Relaxed structures from a DFT study of these cases:
- an O vacancy with added S near the interface of amorphous ZrO2 on amorphous Al2O3
- an O vacancy near the interface of amorphous ZrO2 on amorphous Al2O3

They can include metastable forms and reference structures, such as a clean host or a free molecule. Learned potentials proposed many of the starting structures, and made any amorphous part.

A periodic cell (Al52O157SZr40, charge +4), relaxed in r2SCAN:
250
Lattice="11 0 0 0 11 0 0 0 23.5601" pbc="T T T"
Al 3.485 7.111 0.027
O 6.608 2.635 0.072
O 0.68 4.521 0.142
Zr 10.972 6.559 0.189
O 6.876 7.232 0.441
Zr 1.116 9.466 0.361
Zr 4.625 2.218 0.483
O 9.627 3.051 0.526
O 2.334 0.129 0.565
O 3.803 5.401 0.59
Zr 8.177 1.702 0.88
O 9.877 8.143 1.063
Zr 7.921 8.846 1.107
Zr 4.435 9.982 1.122
O 8.556 10.834 1.424
O 7.427 5.021 1.511
O 1.351 7.632 1.484
O 4.303 7.758 1.506
O 0.85 1.907 1.648
Zr 5.404 5.759 1.91
O 6.242 9.793 1.865
O 4.336 1.01 2.035
O 5.005 3.619 2.032
Zr 10.99 3.75 2.122
O 10.181 5.738 2.098
O 0.608 9.941 2.319
O 7.005 1.576 2.654
Zr 2.044 0.58 2.767
O 3.226 9.81 2.803
O 1.692 4.294 2.919
Zr 10.693 8.121 2.972
O 8.469 8.922 3.145
Zr 8.369 5.338 3.289
O 6.705 6.705 3.342
Zr 3.01 7.873 3.377
O 9.505 3.562 3.542
O 4.004 6.111 3.461
Zr 7.423 10.719 3.515
Zr 5.214 2.321 3.598
O 1.253 7.04 3.986
O 9.127 0.715 4.119
O 3.342 1.526 4.143
O 6.954 3.885 4.135
O 9.451 6.948 4.333
O 0.987 0.761 4.462
Zr 2.663 4.868 4.491
O 6.008 9.495 4.495
O 4.426 3.861 4.694
Zr 8.369 2.454 4.922
Zr 7.515 7.905 4.852
O 10.94 8.975 4.917
O 6.519 1.37 5.183
O 3.47 8.181 5.377
Zr 10.424 10.827 5.471
O 1.763 3.323 5.551
O 7.59 5.93 5.611
O 8.438 9.74 5.593
Zr 5.934 4.677 5.877
Zr 0.025 7.107 5.902
Zr 2.408 1.389 5.959
O 1.721 5.847 6.107
O 10.306 5.129 6.225
Zr 4.835 9.418 6.193
O 10.015 1.89 6.251
O 4.202 0.402 6.412
O 7.738 3.431 6.629
O 4.282 5.694 6.723
O 6.554 8.261 6.668
O 1.337 10.861 6.736
O 4.929 3.184 7.101
Zr 0.846 4.101 7.156
Zr 8.576 5.226 7.374
O 1.098 8.049 7.414
Zr 5.824 1.413 7.466
O 9.399 7.34 7.49
Zr 7.856 9.652 7.544
Zr 2.946 6.925 7.561
O 9.971 10.418 7.58
O 7.79 0.777 7.763
O 1.826 2.352 7.908
O 6.567 5.294 7.907
O 3.753 8.766 8.039
O 5.87 10.301 7.962
Zr 9.598 1.534 8.202
O 10.149 3.616 8.374
Zr 0.863 9.864 8.382
O 1.597 5.454 8.511
Zr 5.031 4.384 8.747
O 4.281 1.093 9.083
O 6.201 2.73 9.325
O 8.831 5.556 9.359
O 4.013 6.122 9.403
O 8.352 9.062 9.425
O 0.083 0.771 9.496
Zr 9.643 7.427 9.634
Zr 4.388 10.079 9.552
O 2.287 10.537 9.748
Zr 2.285 1.804 9.828
O 3.413 3.671 9.946
O 0.094 8.799 10.028
O 8.968 2.144 10.114
O 5.727 8.368 10.194
Zr 9.739 4.034 10.387
Zr 2.14 5.311 10.431
O 2.261 7.468 10.365
O 0.941 3.604 10.543
O 5.936 10.85 10.816
O 10.838 5.96 10.94
Zr 5.546 1.802 10.963
Zr 4.212 7.361 11.057
Zr 7.299 9.215 11.163
S 6.237 5.071 11.293
O 8.505 7.484 11.348
Zr 10.203 0.922 11.386
O 3.652 1.555 11.489
O 3.627 9.23 11.532
O 7.812 4.911 11.617
Zr 1.509 9.075 11.594
O 8.405 10.825 11.74
O 1.23 1.452 11.787
O 5.626 3.886 12.148
O 10.155 2.951 12.213
O 3.306 5.96 12.225
Al 0.913 3.194 12.346
O 10.898 10.163 12.302
O 6.864 1.88 12.649
Al 10.972 6.253 12.687
Al 7.83 6.584 12.725
Al 2.726 1.252 12.958
O 1.154 7.517 12.952
O 0.912 4.836 13.135
O 6.981 8.255 13.141
Al 7.977 0.656 13.209
O 1.984 10.577 13.422
O 9.402 6.121 13.529
O 2.174 2.861 13.6
Al 6.781 3.355 13.644
O 9.656 0.86 13.714
O 4.196 0.588 13.837
Al 2.71 6.621 13.815
O 7.07 5.176 14.015
Al 0.214 10.762 14.036
O 3.2 8.289 14.323
O 8.448 3.093 14.399
Al 3.368 10.065 14.439
O 6.934 10.923 14.386
Al 8.934 4.756 14.581
O 4.454 6.169 14.6
Al 1.508 4.135 14.829
Al 6.784 9.14 14.756
Al 5.535 0.949 14.867
Al 9.975 2.171 14.968
O 5.763 2.759 15.017
O 0.617 1.295 15.085
Al 5.943 5.677 15.309
O 1.997 5.837 15.298
O 10.575 4.12 15.352
Al 4.525 7.775 15.398
O 5.046 9.525 15.382
O 10.696 9.737 15.368
O 6.478 7.39 15.544
O 8.178 9.142 15.86
O 2.867 10.815 15.968
O 2.154 3.192 16.197
O 8.433 5.479 16.156
Al 1.973 1.361 16.254
O 9.357 1.27 16.351
Al 8.214 7.434 16.406
O 10.004 7.229 16.504
Al 9.212 10.457 16.529
O 5.249 0.913 16.643
Al 0.079 8.624 16.697
Al 10.268 5.4 16.802
Al 5.594 2.684 16.868
O 5.938 4.989 16.967
Al 2.281 6.328 17.063
O 4.121 7.437 17.06
Al 4.276 10.437 17.127
O 1.608 8.024 17.341
O 7.271 2.932 17.443
Al 7.672 4.706 17.635
O 0.731 5.618 17.657
Al 8.417 1.667 17.763
O 10.337 9.869 17.8
O 7.934 10.986 17.837
O 2.463 1.524 17.929
O 7.362 7.222 17.921
Al 2.581 3.369 17.956
O 4.462 3.183 18.085
O 3.14 5.186 18.113
Al 5.577 7.72 18.085
O 5.564 9.507 18.126
O 9.558 4.431 18.155
O 3.045 10.126 18.436
Al 4.84 4.938 18.559
Al 2.156 8.71 18.888
Al 6.943 10.193 19.021
O 1.162 3.562 19.114
O 9.073 2.053 19.313
Al 0.195 5.065 19.32
O 7.582 5.077 19.379
O 5.291 6.567 19.352
Al 2.659 0.556 19.482
Al 10.689 10.437 19.45
Al 7.995 6.935 19.619
O 0.852 0.683 19.797
Al 8.824 3.818 19.836
O 9.723 6.857 19.756
O 7.616 8.816 19.849
O 0.663 9.018 19.813
O 3.015 7.959 20.213
O 6.651 0.455 20.298
O 5.124 4.373 20.297
O 1.099 6.263 20.305
O 2.767 2.099 20.409
Al 0.972 2.374 20.407
Al 10.998 7.612 20.648
O 9.421 10.771 20.6
Al 8.261 1.246 20.754
O 10.29 4.189 20.754
O 3.681 10.701 20.828
Al 3.871 3.289 20.906
O 7.884 3.006 21.134
Al 5.654 5.97 21.095
Al 2.658 6.355 21.116
O 7.21 6.884 21.291
Al 3.896 8.945 21.41
Al 5.249 0.276 21.505
O 2.865 4.582 21.512
Al 7.15 8.624 21.538
O 5.041 2.247 21.736
O 5.594 9.373 21.692
O 4.325 6.909 21.928
Al 6.459 3.315 22.003
O 0.448 2.403 22.117
O 0.057 8.139 22.351
Al 9.478 10.561 22.369
O 8.414 0.951 22.527
O 6.292 4.962 22.514
Al 10.318 3.836 22.575
O 8.332 9.247 22.657
O 1.97 6.45 22.831
O 9.352 5.49 22.917
O 3.131 8.897 23.094
O 0.029 10.949 23.084
O 5.1 0.311 23.281
Al 2.452 4.576 23.266
Al 7.645 5.75 23.385
Al 1.25 1.502 23.485
O 2.758 2.78 23.47

A periodic cell (Al52O157SZr40, charge +5, net moment 1 μB), relaxed in r2SCAN:
250
Lattice="11 0 0 0 11 0 0 0 23.5601" pbc="T T T"
O 6.594 2.636 0.038
Al 3.463 7.096 0.024
O 0.681 4.498 0.14
Zr 10.97 6.533 0.187
Zr 1.111 9.444 0.335
O 2.333 0.109 0.549
Zr 4.624 2.196 0.454
O 9.619 3.044 0.54
O 6.877 7.205 0.454
O 3.791 5.389 0.584
Zr 8.157 1.703 0.857
O 9.882 8.13 1.05
Zr 7.922 8.83 1.092
Zr 4.43 9.966 1.111
O 8.532 10.831 1.427
O 7.433 4.994 1.508
O 1.373 7.616 1.479
O 4.297 7.74 1.496
O 0.856 1.895 1.63
Zr 5.413 5.753 1.876
O 6.235 9.764 1.853
O 4.322 0.995 2.014
O 4.995 3.612 2.021
Zr 0.011 3.733 2.118
O 10.185 5.723 2.088
O 0.612 9.927 2.298
O 6.98 1.563 2.627
Zr 2.043 0.557 2.736
O 3.233 9.784 2.812
O 1.719 4.295 2.891
Zr 10.694 8.119 2.953
O 8.474 8.914 3.127
Zr 8.378 5.324 3.278
O 6.71 6.689 3.327
Zr 2.999 7.839 3.333
O 4.022 6.087 3.449
Zr 7.423 10.709 3.475
Zr 5.206 2.319 3.554
O 9.533 3.568 3.562
O 1.241 7.043 3.972
O 9.105 0.723 4.108
O 3.336 1.511 4.118
O 6.962 3.864 4.132
O 9.456 6.944 4.317
O 0.96 0.773 4.413
Zr 2.694 4.84 4.472
O 6.004 9.481 4.476
O 4.435 3.805 4.741
Zr 7.521 7.882 4.816
Zr 8.403 2.472 4.914
O 10.932 8.972 4.896
O 6.508 1.353 5.162
O 3.456 8.097 5.395
Zr 10.415 10.817 5.441
O 1.72 3.31 5.494
O 7.615 5.911 5.591
O 8.433 9.729 5.57
Zr 2.369 1.388 5.9
Zr 5.961 4.671 5.883
Zr 0.027 7.102 5.872
O 1.714 5.828 6.06
O 10.029 1.889 6.235
O 10.286 5.154 6.241
Zr 4.833 9.344 6.154
O 4.175 0.347 6.364
O 7.773 3.439 6.634
O 6.558 8.213 6.634
O 4.261 5.635 6.715
O 1.306 10.86 6.665
Zr 0.839 4.105 7.105
Zr 5.827 1.317 7.209
O 5.083 3.172 7.195
Zr 8.56 5.252 7.416
O 1.081 8.06 7.392
Zr 2.939 6.942 7.486
O 9.373 7.346 7.515
Zr 7.872 9.604 7.508
O 9.97 10.416 7.557
O 7.76 0.759 7.755
O 1.877 2.373 7.862
O 6.57 5.371 7.886
O 5.878 10.258 7.883
O 3.761 8.757 8.043
Zr 9.581 1.508 8.173
O 10.17 3.604 8.341
Zr 0.909 9.905 8.351
O 1.543 5.483 8.471
Zr 5.013 4.463 8.758
O 4.538 1.231 9.065
O 3.949 6.199 9.344
O 8.359 9.057 9.405
O 0.085 0.773 9.465
O 8.835 5.556 9.454
Zr 4.454 10.175 9.48
O 2.412 10.731 9.51
Zr 9.715 7.459 9.629
Zr 2.327 1.872 9.792
O 6.263 3.296 9.818
O 3.389 3.744 9.925
O 0.111 8.89 10.015
O 8.973 2.139 10.072
Zr 9.829 3.997 10.314
O 5.74 8.397 10.265
Zr 2.092 5.359 10.381
O 2.163 7.5 10.367
O 0.958 3.594 10.516
O 5.998 10.888 10.763
O 10.89 5.946 10.94
Zr 5.594 1.855 10.971
Zr 4.118 7.461 10.983
Zr 7.348 9.314 11.132
Zr 10.225 0.92 11.359
O 8.778 7.7 11.431
O 3.531 9.333 11.425
O 3.687 1.591 11.465
S 5.767 5.198 11.628
O 7.257 5.521 11.699
Zr 1.447 9.047 11.671
O 1.257 1.447 11.751
O 8.408 10.922 11.771
O 10.156 2.962 12.156
O 3.251 6.033 12.19
Al 0.924 3.182 12.337
O 10.876 10.172 12.319
O 5.43 3.967 12.435
O 6.886 1.974 12.643
Al 10.97 6.213 12.698
Al 7.988 6.863 12.73
Al 2.752 1.244 12.93
O 1.106 7.514 13.006
O 0.915 4.809 13.145
O 7.041 8.353 13.123
Al 8.024 0.779 13.254
O 1.977 10.577 13.426
O 9.371 6.045 13.513
O 2.175 2.836 13.593
O 9.724 0.896 13.728
O 4.202 0.572 13.836
Al 6.736 3.267 13.835
Al 2.732 6.613 13.825
Al 0.218 10.778 14.059
O 7.052 4.997 14.18
O 3.237 8.292 14.278
Al 3.365 10.062 14.433
O 6.992 10.976 14.407
O 8.455 2.988 14.471
Al 8.871 4.692 14.607
O 4.481 6.172 14.569
Al 6.839 9.184 14.749
Al 1.524 4.105 14.834
Al 5.501 0.808 14.969
Al 10.027 2.161 15.037
O 0.655 1.276 15.132
O 5.714 2.62 15.121
O 2.023 5.813 15.291
O 5.105 9.547 15.314
O 10.577 4.079 15.352
Al 5.935 5.663 15.356
Al 4.583 7.793 15.352
O 10.709 9.728 15.373
O 6.529 7.375 15.481
O 8.201 9.136 15.872
O 2.89 10.774 15.987
O 2.191 3.171 16.202
O 8.46 5.457 16.192
Al 2.007 1.338 16.279
O 9.405 1.247 16.402
Al 8.22 7.422 16.412
O 10.014 7.213 16.486
Al 9.23 10.442 16.551
Al 0.089 8.604 16.693
O 5.236 0.828 16.752
Al 10.269 5.378 16.8
Al 5.584 2.585 16.952
O 5.942 4.996 17.012
O 4.161 7.448 17.011
Al 2.291 6.307 17.055
Al 4.22 10.406 17.223
O 1.616 7.997 17.345
O 7.267 2.901 17.47
Al 7.672 4.676 17.645
O 0.743 5.59 17.638
Al 8.431 1.647 17.785
O 10.344 9.831 17.81
O 7.933 10.968 17.841
O 2.502 1.504 17.948
O 7.345 7.227 17.915
Al 2.595 3.359 17.963
O 4.471 3.161 18.15
O 3.165 5.178 18.106
Al 5.566 7.704 18.102
O 9.578 4.404 18.17
O 5.53 9.486 18.165
O 2.977 10.102 18.475
Al 4.861 4.923 18.585
Al 2.113 8.674 18.913
Al 6.934 10.18 19.023
O 1.177 3.547 19.105
O 9.082 2.04 19.331
Al 0.199 5.041 19.303
O 7.589 5.066 19.378
O 5.282 6.553 19.371
Al 2.629 0.542 19.518
Al 10.674 10.419 19.456
Al 7.984 6.922 19.614
O 9.71 6.835 19.748
O 0.822 0.681 19.789
Al 8.832 3.808 19.844
O 7.611 8.801 19.845
O 0.639 9 19.84
O 3.008 7.938 20.215
O 6.645 0.445 20.296
O 5.154 4.35 20.337
O 1.092 6.251 20.285
O 2.729 2.078 20.447
Al 0.936 2.374 20.407
O 9.402 10.754 20.596
Al 10.976 7.584 20.652
Al 8.251 1.239 20.758
O 10.313 4.156 20.753
O 3.675 10.684 20.835
Al 3.858 3.265 20.894
O 7.878 3.005 21.137
Al 5.647 5.972 21.12
Al 2.647 6.341 21.108
O 7.21 6.872 21.296
Al 3.894 8.924 21.408
Al 5.246 0.26 21.499
O 2.867 4.572 21.496
Al 7.149 8.614 21.531
O 5.027 2.219 21.719
O 5.591 9.358 21.69
O 4.315 6.906 21.935
Al 6.425 3.33 21.957
O 0.428 2.381 22.124
O 0.05 8.113 22.352
Al 9.474 10.55 22.36
O 8.412 0.939 22.525
O 6.279 4.963 22.535
Al 10.314 3.813 22.58
O 8.33 9.234 22.653
O 1.957 6.428 22.819
O 9.355 5.471 22.907
O 3.121 8.882 23.09
O 0.026 10.929 23.072
O 5.109 0.292 23.277
Al 2.45 4.558 23.254
Al 7.652 5.729 23.384
Al 1.252 1.483 23.469
O 2.758 2.763 23.451

A periodic cell (Al52O157SZr40, charge +5, net moment 1 μB), relaxed in r2SCAN:
250
Lattice="11 0 0 0 11 0 0 0 23.5601" pbc="T T T"
Al 3.48 7.091 0.011
O 6.609 2.624 0.068
O 0.69 4.502 0.144
Zr 10.98 6.536 0.186
Zr 1.115 9.441 0.338
Zr 4.622 2.195 0.453
O 9.633 3.04 0.535
O 6.89 7.208 0.46
O 2.331 0.104 0.557
O 3.801 5.378 0.571
Zr 8.179 1.696 0.878
O 9.891 8.134 1.042
Zr 7.929 8.833 1.088
Zr 4.429 9.961 1.106
O 8.552 10.824 1.443
O 7.431 4.989 1.513
O 1.384 7.61 1.485
O 4.3 7.731 1.488
O 0.861 1.895 1.642
O 6.239 9.77 1.842
Zr 5.402 5.732 1.882
O 4.33 0.982 2.01
O 4.993 3.591 2.019
Zr 0.018 3.743 2.128
O 10.184 5.728 2.096
O 0.603 9.913 2.305
Zr 2.022 0.536 2.748
O 6.997 1.548 2.651
O 3.225 9.768 2.797
O 1.709 4.302 2.92
Zr 10.675 8.109 2.959
O 8.451 8.89 3.133
Zr 8.364 5.304 3.291
O 6.676 6.658 3.341
Zr 2.967 7.821 3.303
O 3.996 6.074 3.437
Zr 5.192 2.272 3.547
Zr 7.409 10.685 3.486
O 9.521 3.543 3.554
O 1.208 7.059 3.978
O 9.088 0.69 4.143
O 3.319 1.458 4.122
O 6.956 3.84 4.127
O 9.422 6.928 4.319
O 0.943 0.722 4.438
Zr 2.708 4.825 4.509
O 5.978 9.458 4.471
O 4.42 3.751 4.701
Zr 7.477 7.861 4.829
Zr 8.384 2.449 4.915
O 10.877 8.948 4.91
O 6.483 1.323 5.175
O 3.413 8.107 5.385
O 1.725 3.272 5.497
Zr 10.393 10.784 5.474
O 7.596 5.883 5.584
O 8.396 9.692 5.606
Zr 5.912 4.66 5.841
Zr 2.346 1.349 5.914
Zr 10.952 7.056 5.867
O 1.614 5.785 6.03
O 10.192 5.096 6.217
Zr 4.801 9.354 6.153
O 10.015 1.88 6.259
O 4.155 0.352 6.371
O 4.169 5.633 6.517
O 7.704 3.377 6.644
O 6.512 8.2 6.648
O 1.276 10.832 6.719
Zr 0.749 4.045 7.065
Zr 5.81 1.339 7.225
O 4.996 3.166 7.162
Zr 8.491 5.181 7.428
Zr 2.879 6.953 7.367
O 1.029 8.037 7.353
Zr 7.82 9.586 7.543
O 9.331 7.259 7.587
O 9.927 10.378 7.579
O 7.732 0.737 7.782
O 6.484 5.362 7.801
O 1.804 2.333 7.874
O 5.838 10.269 7.876
O 3.702 8.758 8.016
Zr 9.549 1.474 8.197
O 10.103 3.568 8.343
O 1.386 5.447 8.428
Zr 0.844 9.841 8.379
Zr 4.963 4.443 8.738
O 4.426 1.2 9.075
O 3.795 6.17 9.141
O 0.041 0.725 9.486
O 8.712 5.449 9.492
O 8.333 9.046 9.454
Zr 4.402 10.146 9.484
O 2.325 10.637 9.62
O 6.223 3.171 9.697
Zr 9.589 7.386 9.675
Zr 2.315 1.845 9.782
O 3.334 3.746 9.872
O 0.026 8.798 10.03
O 8.949 2.106 10.111
O 5.699 8.467 10.14
Zr 9.818 3.957 10.322
Zr 2.03 5.358 10.281
O 2.135 7.479 10.32
O 0.93 3.588 10.508
O 5.815 5.742 10.508
Zr 4.145 7.359 10.813
O 5.962 10.885 10.779
O 10.815 5.951 10.938
Zr 5.594 1.832 10.979
Zr 7.261 9.258 11.152
Zr 10.218 0.892 11.378
O 8.391 7.419 11.385
O 3.576 9.24 11.408
O 3.688 1.66 11.48
S 6.667 5.013 11.488
Zr 1.499 9.046 11.6
O 1.255 1.456 11.751
O 8.403 10.833 11.772
O 3.364 6.072 12.144
O 10.161 2.959 12.18
Al 0.933 3.192 12.328
O 5.782 4.061 12.299
O 10.906 10.163 12.318
O 6.899 1.927 12.684
Al 0.01 6.242 12.681
Al 2.756 1.264 12.93
Al 7.869 6.834 12.955
O 1.169 7.521 12.957
O 0.94 4.829 13.115
Al 8.008 0.683 13.239
O 7.029 8.414 13.216
O 2.011 10.598 13.411
O 9.432 6.141 13.531
O 2.19 2.858 13.587
O 9.693 0.886 13.728
O 4.235 0.598 13.818
Al 6.834 3.33 13.775
Al 2.798 6.646 13.766
Al 0.247 10.78 14.043
O 7.172 5.198 14.067
O 3.251 8.316 14.304
Al 3.388 10.087 14.432
O 6.98 0.002 14.463
O 8.5 3.104 14.45
Al 8.997 4.772 14.617
O 4.545 6.203 14.554
Al 1.564 4.147 14.815
Al 6.822 9.233 14.842
Al 5.53 0.959 14.91
Al 10.032 2.177 15
O 0.658 1.305 15.096
O 5.766 2.77 15.072
Al 5.993 5.704 15.343
O 2.083 5.846 15.258
O 10.627 4.142 15.354
Al 4.575 7.802 15.376
O 5.084 9.555 15.405
O 10.733 9.754 15.372
O 6.563 7.409 15.528
O 8.226 9.173 15.911
O 2.903 10.831 15.963
O 2.208 3.204 16.189
O 8.486 5.49 16.189
Al 2.013 1.376 16.258
O 9.419 1.292 16.388
Al 8.258 7.461 16.446
O 10.046 7.245 16.506
Al 9.267 10.483 16.558
O 5.26 0.923 16.682
Al 0.126 8.637 16.696
Al 10.308 5.417 16.82
Al 5.622 2.683 16.923
O 5.977 4.993 16.983
Al 2.333 6.333 17.039
O 4.183 7.431 17.032
Al 4.288 10.444 17.148
O 1.654 8.026 17.33
O 7.308 2.939 17.459
O 0.786 5.618 17.64
Al 7.712 4.711 17.654
Al 8.459 1.683 17.788
O 10.386 9.872 17.81
O 7.975 0.004 17.854
O 2.502 1.534 17.93
O 7.377 7.225 17.933
Al 2.615 3.381 17.955
O 4.494 3.189 18.133
O 3.184 5.196 18.101
Al 5.597 7.733 18.108
O 5.585 9.519 18.136
O 9.609 4.444 18.176
O 3.049 10.128 18.434
Al 4.875 4.95 18.579
Al 2.171 8.707 18.891
Al 6.97 10.206 19.026
O 1.2 3.562 19.109
O 9.103 2.072 19.338
Al 0.234 5.057 19.309
O 7.615 5.079 19.392
O 5.314 6.573 19.366
Al 2.673 0.559 19.484
Al 10.715 10.438 19.462
Al 8.013 6.938 19.631
O 0.868 0.692 19.789
O 9.737 6.873 19.754
O 7.63 8.82 19.847
O 0.69 9.02 19.827
Al 8.86 3.832 19.862
O 3.044 7.951 20.2
O 6.673 0.464 20.302
O 5.164 4.376 20.316
O 1.122 6.27 20.282
O 2.78 2.092 20.422
Al 0.988 2.381 20.409
Al 0.017 7.61 20.645
O 9.436 10.775 20.598
Al 8.282 1.255 20.766
O 10.337 4.194 20.762
O 3.697 10.695 20.819
Al 3.895 3.284 20.887
Al 5.673 5.975 21.115
Al 2.676 6.347 21.101
O 7.923 3.021 21.166
O 7.227 6.886 21.3
Al 3.908 8.941 21.403
Al 5.263 0.271 21.494
O 2.88 4.573 21.49
Al 7.162 8.627 21.53
O 5.06 2.24 21.724
O 5.606 9.368 21.689
O 4.334 6.902 21.929
Al 6.47 3.321 22
O 0.447 2.386 22.115
O 0.075 8.127 22.351
Al 9.489 10.555 22.362
O 8.421 0.939 22.535
O 6.303 4.963 22.532
Al 10.326 3.817 22.58
O 8.345 9.241 22.65
O 1.97 6.429 22.812
O 9.364 5.476 22.918
O 3.131 8.882 23.082
O 0.034 10.938 23.083
Al 2.455 4.555 23.244
O 5.098 0.294 23.268
O 2.758 2.759 23.449
Al 7.664 5.731 23.4
Al 1.253 1.485 23.478
